Calculated properties

| compound | space group | case | method | workfunction [eV] |
|---|---|---|---|---|
| TiMoN2 | P63/mmc | (10-12)-oriented surface | r²SCAN | 4.18 |
| RbEuS2 | R-3m | (10-17) surface | r²SCAN | 3.94 |
| Hf2Ti5 | R-3m | (11-20)-oriented surface | r²SCAN | 4.19 |
| Co2TiSi | Pnma | (210) surface | r²SCAN | 4.31 |
| Co2Al2Si | P-3m1 | (11-20)-oriented surface, ISPIN = 1 | r²SCAN | 4.83 |
| Mn5PdPt4 | C2/m | (010)-oriented surface | r²SCAN | 4.41 |
| CaPd4Ga3 | P63/mmc | (11-20)-oriented surface | r²SCAN | 4.19 |
| LiCN | Cmcm | (101) surface | r²SCAN | 2.89 |
| Li2AuBi | Pnma | (201)-oriented surface | r2SCAN+D4 | 2.79 |
| NiAs-type CrTe | P63/mmc | (11-24) surface | r²SCAN | 4.28 |
| Fe2VS4 | P-3m1 | (0001)-oriented surface | r²SCAN | 5.32 |
| MoRu3 | P63/mmc | (0001)-oriented surface | r²SCAN | 4.61 |
| alpha-RhBi2 | - | (11-1)-oriented surface | r2SCAN+rVV10 | 4.07 |
| YCoAl4 | Cmcm | (010)-oriented surface, ISPIN = 1 | r²SCAN | 4.09 |
| ZrMoN2 | Pnma | (212)-oriented surface | r²SCAN | 3.41 |
| Zr2Nb4Fe7 | R-3m | (10-11) surface | r²SCAN | 3.82 |